According to DFT-r2SCAN, monoclinic Hg₃Zn₃S₄Te₂ in Cm, monoclinic has a hole mass (harmonic mean over directions) of 0.170 m_e and a highest zone-centre vibration of the computed cell of 300.2 cm⁻¹.